compound; case; theory; remark; result
wurtzite CdSe (P63mc) with an In-for-Cd substitution level of 2.78%, 4.9×10²⁰ per cm³; neutral dopants in a periodic supercell, lattice constants fixed at the undoped r2SCAN+rVV10 values, without SOC; LAK on r2SCAN geometries; the same calculation in HSE06 missed its lab check; "Drude effective mass in the c direction of the dopant-free host with the same number of electrons in rigid bands 0.317 m_e; free-carrier optical mass for light polarized perpendicular to c (rigid-band host, equal electron concentration) 0.349 m_e"
initially bare hexagonal La2O3(0001), after replacing 0.8 O per nm² by 2 Br each; reaction O(surface) + Br2(g) → 2 Br(surface) + 1/2 O2(g), 1.20 nm² cell; RPBE//r2SCAN+rVV10; not checked against measurements; mean ΔE_rxn from zero up to this coverage -0.41 eV
Cd-substituted GaAlAs₂ (P-4m2, 3.12% of Ga atoms replaced, dopant density 3.4×10²⁰ cm⁻³); ordered alloy, neutral dopants in a periodic supercell, undoped r2SCAN lattice parameters, without SOC; r2SCAN; not checked against measurements; "height of the zone-center valley above the bottom of the conduction band in the pure host 0.074 eV; doping-induced change in the conduction valley offset E_Γ − E_c -0.002 eV; height of the conduction valley at 0.94 of the Γ-to-M distance above the conduction band minimum in the pristine host 0.304 eV; doping-induced change in the energy of the conduction valley at 0.94 of the way along Γ→M relative to the CBM -0.013 eV"
the transition state in the aqueous cleavage of the W-O bond of WO2(OH)-OWO2OH (a cluster model of WO3) by water; "1 further explicit water, in pure water, hydrolysis; at this point: W-O breaks"; B3LYP-D4/C-PCM; -; "W(central)–O(leaving) bond length 2.684 angstrom; magnitude of the imaginary wavenumber 67 1/cm"